r2SCAN ΔSCF run on amorphous HfO2 sandwiched between TiN(001) electrodes, Ti atom (bonded to 1 H at 1.76 Å and 5 N at 2.03 to 2.15 Å; bonded to the added H; in the electrode's outer plane) at interstitial H (1.6 Å into the amorphous HfO2 from the electrode's outer plane) in a stack (remark: atoms' shifts narrowly missed their lab check; one small model of the interface; the stack has a lower, rebuilt form; includes a wider rearrangement of the stack; atoms move off their sites) finished: Ti 2p core-level shift (CLS) referenced to the same atom in the defect-free cell = -0.27 eV